Formula & Symmetry & Case & Theory & Remark & Result \\
\hline
alpha-quartz SiO2 & - & H_i-C_Si pair, total magnetic moment 1 μB for q = 0 and 0 μB for q = -1, metastable configuration at q = -1 & DD-r2SCAN & it has rearranged away from the named sites; one charge is never the lowest (negative U); such values missed their lab check & relaxation energy (charge 0, from the geometry of charge -1) 2.15 eV; Huang Rhys factor (charge 0, from the geometry of charge -1) 36; effective phonon energy (charge 0, along the 0/-1 configuration coordinate) 55 meV; relaxation energy (charge -1, from the geometry of charge 0) 2.18 eV; Huang Rhys factor (charge -1, from the geometry of charge 0) 33; effective phonon energy (charge -1, along the 0/-1 configuration coordinate) 61 meV \\
monoclinic ZrO2 & P21/c & interstitial N, net spin 0 μB at charge +1 and 1 μB at charge 0, in a metastable form at charge +1 & HISS & a lower electronic state was found; one charge is never the lowest (negative U); such values missed their lab check & relaxation energy (charge +1, from the geometry of charge 0) 2.36 eV \\